Within DFT (PBEsol), AcRhH6 (R-3m) is found to have a calculated largest energy gap near the Fermi level of 2.123 eV and a calculated occupied-unoccupied gap of 2.123 eV.

Mg2La3In (P4/mmm) was studied in DFT (PBEsol) (remark: without LO-TO splitting), where its highest Γ-point phonon frequency equals 199 1/cm.

Within r2SCAN meta-GGA, a Pb4SnS2Se3(11-20) slab (R-3m) (6.4 Å thick film) is found to have a calculated min. direct gap of 0.312 eV.

A W(V) center (next to 4 Pt and 10 V) in V7Pt (I4/mmm) (substituted fraction x = 1/28) was studied in r²SCAN+SOC, where its electronic density of states near the Fermi level (within about 0.4 eV) equals 0.828 states/eV per atom.

A neutral Vac(Al) center (next to 10 Al) in YRuAl11 (P-1) (vs. pure elements, 26 atoms/cell) was studied in HSE06 hybrid DFT (remark: doubtful: it includes the strain energy of another functional's geometry), where its ΔEf equals -0.29 eV.

Within HSE06 hybrid DFT, a β-W(110) slab (11.6 Å thick film) (remark: doubtful: it includes the strain energy of another functional's geometry) is found to have a surface energy of 4.08 J/m². Experiment gives W (bcc, Im-3m) a mean surface energy of 2.8 J/m².

Within HSE06 hybrid DFT, Ag substituting for Ni in Fe2Co3Pt2Ni (C2) (1 in 4) (remark: doubtful: it includes the strain energy of another functional's geometry) is found to have a ΔE_sub of 0.66 eV.

Within PBEsol+DMFT, a Ti2Co6B(111) slab (Fm-3m) (4.2 Å thick film) is found to have a maximum long-time d-shell magnetic moment in the paramagnetic phase of 0.567 μ_B, a largest instantaneous d-shell moment m_inst of 1.610 μ_B and a quasiparticle mass enhancement 1/Z of 1.929.

Within MACE-MPA-0 (machine-learned potential), ZrTiPt2Si2 (Pmc21) is found to have a cell volume per atom of 15.8 Å³/atom.

Within HISS, the (100) surface of Ti5Si (Cmmm) (3.9 Å film) is found to have a calculated energy band gap of 0.00 eV.

Y3NiPtAg3 (P-62c) was studied in SevenNet-0 (machine-learned potential), where its Voigt–Reuss–Hill shear modulus equals 19.36 GPa, its Hill-averaged Young's modulus equals 53.78 GPa, its highest phonon frequency at q = 0 for the cell used in the calculation equals 175.8 1/cm, its ΔH_mix relative to Y3Pt2Ag3 (P-62m) and Y3Ni2Ag3 (P-62m) equals 4.927 meV per atom, its Poisson's ratio νH in the Hill approximation equals 0.389 and its longitudinal wave velocity of the polycrystalline aggregate equals 3.625 km/s.

A W(Ti) center in anti-CdI2-type Ti2O (substituted fraction x = 1/18) was studied in DFT (PBEsol), where its electronic density of states near the Fermi level (within about 0.4 eV) equals 0.475 states/eV per atom.

Within HSE06 hybrid DFT, In3Al3P5Sb (Pm) is found to have a calculated largest energy gap near the Fermi level of 0.887 eV and a calculated occupied-unoccupied gap of 0.887 eV.

K2Pd3Te4 (Fmmm) was studied in PBEsol+SOC, where its cell volume per atom equals 28.9 Å³/atom.

Within DFT (PBEsol), a BaPd2Al(100) slab (Pmmn) (8.6 Å thick film) is found to have a surface energy of 1.00 J/m².

Within DFT (PBEsol), a neutral Nb vacancy (site 4 of 5) in Nb5WC2N4 (P3m1) (48-atom cell, from the pure elements) is found to have a ΔEf of 4.33 eV.

Within DFT-LDA, SnSi2Ge3 (Pmm2) is found to have a calculated occupied-unoccupied gap of 0.000 eV.

A Sr(Cs) center in CsCaHF2 (P4/mmm) (substituted fraction x = 1/8) was studied in SevenNet-0 (machine-learned potential), where its ΔE_sub equals -0.46 eV.

Within r2SCAN meta-GGA, Sb substituting for Si in alpha-quartz SiO2 (P3221) (16.7% Sb) is found to have a net spin magnetic moment per cell of 1 μ_B and a largest local magnetic moment (spin contribution) of 0.234 μ_B.

Rb2NaZrOF5 (I4mm) was studied in SevenNet-l3i5+D3(BJ) (machine-learned potential), where its Voigt–Reuss–Hill shear modulus equals 21.77 GPa, its Hill-averaged Young's modulus equals 55.10 GPa, its elastic modulus C11 equals 66.84 GPa, its elastic modulus C12 equals 29.58 GPa, its elastic modulus C13 equals 23.90 GPa and its elastic modulus C33 equals 64.19 GPa.

Within DFT-LDA, a two-dimensional structure of MnS2 (R-3m) (2 ML) is found to have a total magnetic moment per atom of 0.81 μ_B/atom.

a SrPtAs(100) slab (I41md) (12.8 Å thick film) was studied in PET-MAD-S 1.6 (machine-learned potential), where its surface energy equals 0.92 J/m².

Within DFT-LDA, LaAlS3 (R-3c) is found to have a calculated energy band gap of 1.27 eV.

a Ga2Al2AsSb3(010) slab (Cm) (4.3 Å thick film) was studied in HSE06 hybrid DFT, where its CBM depth below vacuum equals 3.52 eV.

Within rVV10, a sheet of SnZnSSe (P3m1) (3 layers) is found to have a calculated min. direct gap of 1.017 eV.

Within r²SCAN+rVV10, a Lu(La) center in NaLaFeWO6 (P21) (substituted fraction x = 1/4) is found to have an electronic density of states near the Fermi level (within about 0.4 eV) of 0.123 states/eV per atom, a spin polarization ratio near the Fermi energy of -98.88 %, a net spin magnetic moment per cell of 16 μ_B and a largest local magnetic moment (spin contribution) of 3.596 μ_B.

Mn5Co (Cmmm) was studied in SevenNet-l3i5 (machine-learned potential), where its lowest zone-centre optic mode frequency (negative when imaginary) equals 190.9 1/cm.

a CoCu2Al(010) slab (C2/m) (4.0 Å thick film) was studied in r²SCAN+rVV10, where its total magnetic moment per atom equals 0.47 μ_B/atom.

Within r2SCAN meta-GGA, a neutral Vac(Zn) center in YZnGa2 (P4/mmm) (32-atom supercell) is found to have an electronic density of states near the Fermi level (within about 0.4 eV) of 0.359 states/eV per atom.

Within DFT-LDA, a neutral Vac(Ge) center in Ti2Pd9Ge (P4/mmm) (48-atom supercell) is found to have an electronic density of states near the Fermi level (within about 0.4 eV) of 0.492 states/eV per atom.

A Fe(Zn) center in β-ZnMoO4 (substituted fraction x = 1/4) was studied in r2SCAN meta-GGA (remark: doubtful), where its calculated largest energy gap near the Fermi level equals 1.459 eV. Experiment gives undoped ZnMoO4 (wolframite, P2/c) a band gap of 3.22 eV.

Within DFT (PBEsol), Ti4InGeC2 (P-6m2) is found to have a cell volume per atom of 13.8 Å³/atom.